Computed values

According to DFT (PBEsol), TaVMn (space group Imma) (remark: the magnetic order is undecided) has a largest atomic moment of 0.40 μB, a magnetisation of 0.00 T, a size of the spin polarisation at Fermi level of 0.0 % and a lead of parallel spins over the best other order of -2 meV per magnetic atom. According to r2SCAN meta-GGA, Heusler CeAu2In has a largest atomic moment of 0.92 μB, a magnetisation of 0.00 T, a size of the spin polarisation at Fermi level of 0.0 % and a lead of parallel spins over the best other order of -2 meV per magnetic atom. At the r²SCAN+U level, the magnesium iron molybdenum oxide MgFeMoO4 (space group #74) shows a largest atomic moment of 3.76 μB. At the r2SCAN meta-GGA level, VCrNiAl7 intermetallic (space group #139) shows a largest atomic moment of 2.70 μB, a magnetisation of 0.00 T, a size of the spin polarisation at Fermi level of 0.0 % and a lead of parallel spins over the best other order of -4 meV per magnetic atom. According to r2SCAN meta-GGA, the thallium chromium telluride TlCr2Te4 (space group #227) has a largest atomic moment of 3.33 μB, a magnetisation of 0.34 T, a size of the spin polarisation at Fermi level of 22 % and a lead of parallel spins over the best other order of 53 meV per magnetic atom. According to PBE+U, CsMnO(TeO3) (space group #12) has a largest atomic moment of 3.28 μB, a magnetisation of 0.00 T and a lead of parallel spins over the best other order of -23 meV per magnetic atom. At the r2SCAN meta-GGA level, the lead manganese titanium oxide Pb2MnTiO6 (space group #107) shows a largest atomic moment of 2.36 μB, a magnetisation of 0.00 T and a lead of parallel spins over the best other order of -20 meV per magnetic atom. At the r2SCAN meta-GGA level, CsAgBr3 (space group C2/m) shows a largest atomic moment of 0.25 μB, a magnetisation of 0.00 T, a size of the spin polarisation at Fermi level of 0.0 % and a lead of parallel spins over the best other order of -10 meV per magnetic atom.